First-principles data

| Compound | System | Theory | Remark | Result |
|---|---|---|---|---|
| film of amorphous Si0.9Ba0.1O1.63N0.18 on GaN | - | r2SCAN with hybrid band edges | a learned potential made the glass; this method failed a lab check: barrier for electrons | electron barrier 3.593 eV |
| Rh2Si/CdTe(110) Schottky contact | - | r2SCAN with HSE06 band edges | this method failed a lab check: a barrier's change between two contacts on one III–V crystal; this method failed a lab check: a barrier's change between two nitrides or other such compounds on Si or Ge | electron barrier 0.23 eV; hole barrier 1.01 eV |
| Au(001) bonded to lithium niobate-type LiNbO3(11−20) | - | r2SCAN+rVV10 with HSE06 band edges | - | electron barrier 1.07 eV |
| film of amorphous Be2Nb2O7 on 4H-SiC | - | r2SCAN with hybrid band edges | a learned potential made the glass; this method failed a lab check: barrier for electrons | electron barrier -0.425 eV |
| TaNi3/c-BN(001) Schottky contact | - | r2SCAN with HSE06 band edges | this method failed its lab check | electron barrier 3.63 eV; hole barrier 2.15 eV |
| lanthanum replacing titanium at the interface of C54 TiSi2(111) on Si(001) | 1.12×10¹⁴ cm⁻² | DFT-HSE06 | a lone dopant may differ; an idealized interface; the same calculation in r2SCAN failed its lab check | electron barrier 0.39 eV; hole barrier 0.76 eV |
| 1L-arsenene in contact with Sb(0001) | - | r2SCAN+rVV10 with HSE06 band edges | this method failed a lab check: a barrier's change between two contacts, against spectra | electron barrier 0.558 eV; hole barrier 1.547 eV |
| Ni3Sn4(001) [C2/m]/ZnGa2O4(100) [Fd-3m] contact | - | r2SCAN+rVV10 with HSE06 band edges | this method failed a lab check: a barrier's change between two metals on one substrate | electron barrier 0.98 eV; hole barrier 3.44 eV |
| monolayer WSSe (S side down) on As(01-12) | - | r2SCAN+rVV10 with HSE06 band edges | this method failed a lab check: a barrier's change between two contacts, against spectra | electron barrier 0.464 eV; hole barrier 1.466 eV |
| Ag(110) [Fm-3m]/SrGa4O7(110) [C2/c] contact | - | r2SCAN+rVV10 with HSE06 band edges | this method failed a lab check: a barrier's change between two metals on one substrate | electron barrier 1.22 eV; hole barrier 3.16 eV |
| Ti3Pt5/4H-SiC(000-1) Schottky contact | - | r2SCAN with HSE06 band edges | this method failed its lab check | electron barrier 1.56 eV; hole barrier 1.58 eV |
| Pt3Te4(0001) [R-3m]/Cu2CdSiS4(110) [Pmn2_1] contact | - | r2SCAN+rVV10 with HSE06 band edges | this method failed a lab check: a barrier's change between two metals on one substrate | electron barrier 1.61 eV; hole barrier 0.75 eV |